First-principles data

Formula  System  Method  Remark  Short lattice constant of the pseudocubic cell [angstrom]  Intermediate pseudocubic lattice parameter [angstrom]  Length of the longest pseudocubic cell edge [angstrom]
Hf0.5Zr0.5O2:Sr (Pca2₁, 3.12% cation-site substitution, 1.56% of O sites vacant for charge balance)  clamped to the polar phase's (111) plane at +2% biaxial strain, in its own lowest orientation, one quasi-random Zr16Hf15SrO63 cell  DFT (PBEsol)  not checked against measurements  5.083  5.111  5.295